First-principles data

| crystal | symmetry | system | measured | theory | remark | result |
|---|---|---|---|---|---|---|
| hexagonal Co12 Lu2 P7 | #174 | - | saturation moment per atom 0.19 μB | r2SCAN | - | net magnetization 0.30 μB per atom |
| orthorhombic perovskite ScVO3 | - | neutral oxygen vacancy, oxygen-rich environment | - | r2SCAN | - | formation energy 5.97 eV |
| PbTi3O7 | P21/m | - | - | HSE06 | - | calculated band gap 3.31 eV |
| cubic C7 V8 | #212 | - | - | LDA | - | formation energy from the elements -0.64 eV/atom |
| rhombohedral In2 Mg3 Sc3 | #160 | - | - | r2SCAN+rVV10 | - | average volume per atom 21.9 Å³ per atom |
| monoclinic Ba1 O8 V4 | #12 | - | - | r2SCAN+U | - | average volume per atom 14.6 Å³ per atom |
| orthorhombic Ba1 Cu3 O4 | #65 | - | - | r2SCAN+U, for its lowest face | - | surface energy 0.58 J/m^2; ionization potential of the surface 2.55 eV |
| rhombohedral Au2 Ba3 | #148 | - | - | r2SCAN+rVV10 | - | density 7.25 g/cm³; energy relative to competing phases -13 meV/atom; atomisation energy per atom 3.49 eV/atom; electronic density of states at the Fermi level N(EF) 0.83 per eV per atom |
| tetragonal O6 Pd1 Ti2 | #136 | - | - | r2SCAN+U | - | average volume per atom 10.6 Å³ per atom |
| hexagonal Au1 S2 Ta1 | #187 | - | - | r2SCAN | - | average volume per atom 18.6 Å³ per atom |
| monoclinic O6 Sr3 Te1 | #14 | - | - | DD-RSH-CAM with spin-orbit coupling | - | calculated excess of the smallest direct bandgap over the fundamental bandgap at the DD-RSH-CAM level 0.20 eV |
| rhombohedral Al31 O48 Pd1 | #146 | - | - | r2SCAN | - | bulk modulus B 254 GPa |
| K3NbTe4 | Pnma | - | - | HSE06 | - | calculated band gap 1.75 eV |
| Ruddlesden–Popper Sr3Ti2O7 | #139 | gap: HSE06, wavelength: 589, thickness: 500 | - | r2SCAN with independent particles and HSE06's gap, at long wavelengths | - | long-wavelength refractive index (IPA) 2.11; Δn(ω→0) in the IPA 0.026 |
| cubic Rh2 Y1 | #227 | - | - | r2SCAN | +3.29 eV and +3.88 eV on other faces | carbon adsorption energy minus oxygen adsorption energy with the r2SCAN meta-GGA functional 3.171 eV |
| Cu2ZnSiSe4 | I-4 | neutral Se vacancy | - | r2SCAN+rVV10 | - | change in net spin moment caused by a single vacancy 0.00 μ_B |
| hexagonal Ga2 Re1 | #180 | without spin polarization | - | r2SCAN | - | average volume per atom 14.4 Å³ per atom |
| monoclinic Ba1 O9 Si3 V1 | #9 | - | - | r2SCAN+U | - | formation energy from the elements -3.07 eV/atom |
| orthorhombic O1 Pd14 Ru2 Te16 | #38 | without spin polarization | - | r2SCAN | - | formation energy from the elements -0.31 eV/atom |
| monoclinic In6 Se7 | #11 | - | - | r2SCAN+rVV10 | - | net magnetization 0.00 μB per atom |
| hexagonal As1 Te3 V3 | #176 | (21-31) facet | - | r2SCAN | - | surface energy σ 0.63 J/m^2 |
| Rb3FeCl5 | I422 | - | - | a search for hops corrected by DFT (r2SCAN+U+rVV10 and a learned potential, which alone relaxed some or all structures) | - | 3D percolation barrier for vacancy-mediated Cl migration 1.109 eV |
| monazite-type NdAsO4 | - | - | - | derived from HSE06, and from the study of doping limits (r2SCAN, against HSE06's band edges) | - | energy difference between the n-type and p-type doping limits 3.30 eV |
| cubic Ho2 O7 Ti2 | #227 | - | - | a search for hops corrected in HSE06 (with a learned potential, which alone relaxed some or all structures) | - | HSE06 diffusion barrier for interstitial copper along the most favourable path 1.175 eV |